Calculated properties

Formula; Space group; System; Method; Remark; Result; measured
chalcopyrite magnesium silicon arsenide; I-42d; P replacing As, 1 out of 16; rSCAN; doubtful: it includes the strain energy of another functional's geometry; substitution energy -0.18 eV; -
ZnMgSr4N4; Cmmm; -; SevenNet-l3i5 (machine-learned potential); -; incompressibility 58 GPa; -
GaAl2As3; Imm2; -; GFN1-xTB (tight binding); -; mean atomic volume 22.4 Å3/atom; -
Al3NAs2; I-4m2; -; PET-OMAD-S (machine-learned potential); -; E_form -0.50 eV atom⁻¹; -
RbAsF6; R-3; -; HSE06@PBE; -; calculated minimum direct band gap 8.088 eV; -
(11-20) GaInNSb surface; R3m; 5.8 Å thick; MACE-MPA-0 (machine-learned potential); -; γ_surf 0.41 J/m²; -
(010) PtPd5Ge3 surface; Amm2; 11.5 Å thick; PBEsol; -; "average distance from each atom to its closest neighbor 2.475 Å; extent of the slab's atomic coordinates along the surface normal 9.848 Å; minimum interatomic distance 2.405 Å"; -
AlIn3BP5; Cm; -; PBE; doubtful: the cell and its end members may not have kept one structure; alloy formation enthalpy from the Cm parent compounds In4BP5 and Al4BP5 6.218 meV/atom; -
TiZrSr2O6; P4mm; -; PBE; -; "average high-frequency dielectric constant 4.921; direction-averaged n(0) 2.218; linear birefringence (e-ray index minus o-ray index) -0.093"; -
AlBiIn3Sb3; R3m; Ge replacing Al, 1 out of 4; LDA; doubtful; "cell spin magnetic moment 0.002 Bohr magnetons; highest spin magnetic moment among all atomic sites 0.000 Bohr magnetons"; -
indium mononitride; -; Cd replacing In, 1 out of 18; PBE; doubtful; "cell spin magnetic moment 0.398 Bohr magnetons; highest spin magnetic moment among all atomic sites 0.037 Bohr magnetons"; -
BPC2; P2221; -; PBEsol; -; incompressibility 263 GPa; -
HgCdMg6F16; C2/m; -; r2SCAN; -; alloy formation enthalpy from the P2/m parent compounds Mg3CdF8 and Mg3HgF8 0.925 meV/atom; -
sillimanite (Al2SiO5); -; neutral Al-site vacancy (4-fold site), cell size N_atoms = 32; r2SCAN; -; "cell spin magnetic moment 3 Bohr magnetons; highest spin magnetic moment among all atomic sites 0.731 Bohr magnetons"; -
rutile-type silicon(IV) oxide; -; -; LAK; -; electron band mass 0.44 m₀; SiO2 (amorphous): electron mass 0.5 m_e (film, tunnelling effective mass, thermally grown thin oxide, Fowler-Nordheim tunnelling)
Co5O8; F-43m; Zn replacing Co (4-fold site), 1 out of 10; r2SCAN; doubtful: it includes the strain energy of another functional's geometry; substitution energy -0.69 eV; -
CdNa2S2; Ibam; -; PBEsol; -; E_form -0.88 eV atom⁻¹; -
(11-20) Li2Ba2CS surface; P-6m2; 8.3 Å thick; LDA; -; ionization potential 2.42 eV; -
H2Al2SO3; -; neutral O-site vacancy (site 3 of 3) in a sheet, cell size N_atoms = 32; HSE06@PBE; -; "calculated maximum bandgap in the neighbourhood of the Fermi energy 2.882 eV; calculated energy separation between the highest filled and lowest empty states 2.882 eV"; -
Ga2Hg2Se3Te; P3m1; Cd replacing Hg (1-fold site), doped with 25% cadmium; PBE+D3; -; mean density of states in a window of roughly ±0.4 eV centred on E_F 0.435 states/eV per atom; -
(110) aluminium antimonide surface; -; 17.6 Å thick; HSE06@PBE; -; ionization potential 5.13 eV; ionisation energy 5.22 eV (single crystal, (110) face, 2e+17 carriers per cm³, 300 K, p-type, photoemission threshold)
TaSnSe4; P2/m; sheet, 2 layers; PBE+D3(BJ); -; cleaving energy 0.46 J/m²; -
(111) L12 Co3Ta surface; Pm-3m; 8.3 Å thick; PBE; -; mean density of states in a window of roughly ±0.2 eV centred on E_F 1.551 states/eV per atom; -
C15 V2Zr; -; Ti replacing Zr, 1 out of 8; r2SCAN; -; "a 7.310 Å; doped-site bond distance d_avg, averaged over the 16 nearest neighbours 3.005 Å; relative change in volume per atom -1.052 %"; -